Task: estimate the PBEsol on HSE06 geometries result for Cr on Zr's site in monoclinic ZrO2 (space group P21/c) (charge -1, spin 3/2, about C1 symmetry, nucleus: Zr with 7 O at 2.05 to 2.27 Å, 3.12 Å from the atom with the most spin) (remark: hardly checked against measurements for such a metal; the isotropic part is numerically unsure by about 3 MHz; the isotropic part lacks core polarization).
Answer: isotropic ⁹¹Zr HFCC -4.84 MHz

Q: What does DFT-HSE06 give for the W_{Hf} defect in ordered Hf0.5Zr0.5O2 (space group Pc, no. 7) (polar orthorhombic phase, Hf and Zr in alternate (001) planes, charge -2, spin 1, about C1 symmetry, nucleus: Zr with 7 O at 2.04 to 2.27 Å, 3.42 Å from the atom with the most spin) (remark: hardly checked against measurements for such a metal; this charge is never the stable one; the isotropic part is numerically unsure by about 3 MHz; the isotropic part lacks core polarization)?
A: The isotropic ⁹¹Zr HFCC is -8.07 MHz.